bare Mo(110) as against amorphous SiO2 with 4.1 × 10¹⁴ OH/cm², initial uptake of bis(cyclopentadienyl)dihydridomolybdenum with no inhibitor, precursor at 10 Pa; transition-state theory on rev-vdW-DF2//r2SCAN+rVV10 (no better than guessing on published processes) (remark: this method missed its lab check on sticking probabilities; first steps on ideal surfaces, not a film's selectivity; one patch of a glass that a learned potential made; the slab has a lower form; this approach missed its lab check on selectivity; uptake on Mo(110) may be too high; uptake on SiO2 may be too high); log10 of the uptake rate on Mo(110) over that on SiO2 (350 °C) 6.5